With r2SCAN+rVV10//rev-vdW-DF2, we obtain for SiH4 on Ni/Si-terminated NiSi(111) with 6.9 preadsorbed Cl atoms/nm² (supercell area of 1.16 nm²) (remark: the same calculation in rev-vdW-DF2 missed its lab check on clean surfaces) an adsorption energy E_ads (negative = bound) of -0.36 eV.
Calculations on Ir(acac)(CO)2 adsorbed on Ir(111) precovered with 5.6 NH per nm² (1.61 nm² cell, acac: acetylacetonate) with r2SCAN+rVV10//rev-vdW-DF2 (remark: the same calculation in rev-vdW-DF2 missed its lab check on clean surfaces; the layer has a lower arrangement that the search missed; the search may have missed a lower arrangement of the layer) yield an adsorption energy E_ads (negative = bound) of -2.96 eV.